First-principles data

MgMnBr$_{6}$ [P-31m, #162] / r2SCAN+U+rVV10 / volume: 28.7 Å³/atom